First-principles data

| Compound | Case | Method | Remark | Result |
|---|---|---|---|---|
| reaction Ir(MeCp)(cod)* → Ir(cyclo[C(CH2)CHCHCHCH])(cod)* + H* on Ir(100) | cod: 1,5-cyclooctadiene | optB88-vdW//rev-vdW-DF2 | the same calculation in rev-vdW-DF2 missed its lab check | activation barrier relative to the adsorbed reactant 0.61 eV; transition-state level on the energy profile, with the gas-phase reactant as zero -1.10 eV |
| reaction Ni(Cp)* → Ni* + (Cp)* on Al-terminated NiAl(100) | - | optB88-vdW//rev-vdW-DF2 | the same calculation in rev-vdW-DF2 missed its lab check; a much lower path may exist; the saddle is mainly another motion than the bond's breaking | activation barrier relative to the adsorbed reactant 0.91 eV |